Simulation summary

With r²SCAN+rVV10, we obtain for C9H8CuN4O3 (space group No. 2) an electron effective mass along a direction 8° from [100] of 20 m_e.
With r²SCAN+rVV10, we obtain for 2H-TaS2 (space group No. 194) an effective mass of conduction electrons within the a–b plane of 1.7 m_e and an effective mass of electrons along the crystallographic c axis of 32 m_e.
Calculations on TiU3Tl2O12 (space group No. 166) with DFT (r2SCAN) yield an effective mass of conduction electrons within the a–b plane of 9.8 m_e and an effective mass of electrons along the crystallographic c axis of 15 m_e.
Calculations on C12H10Cl2HgN4O2 (space group No. 13) with r²SCAN+rVV10 yield a me* along a of 0.96 m_e, an electron mass parallel to the b-axis of 12 m_e and a me* (⊥ ab) of 22 m_e.
Calculations on Cu2AgPS4 (space group No. 121) with DFT (r2SCAN) yield an effective mass of conduction electrons within the a–b plane of 0.28 m_e and an effective mass of electrons along the crystallographic c axis of 0.26 m_e.
With r²SCAN+U+rVV10, we obtain for NaMnGe2Cl8 (space group P-1) an electron effective mass along a direction 8° from [100] of 9.6 m_e and an electron effective mass at 8° from [01−1] of 34 m_e.
With DFT (r2SCAN), we obtain for orthorhombic perovskite GaGdO3 a me* along a of 0.46 m_e, an electron mass parallel to the b-axis of 0.57 m_e and an effective mass of electrons along the crystallographic c axis of 0.60 m_e.
Calculations on ZnNiTiO(PO4)2 (space group Pnma) with r²SCAN+U yield an electron mass parallel to the b-axis of 3.2 m_e and an effective mass of electrons along the crystallographic c axis of 24 m_e.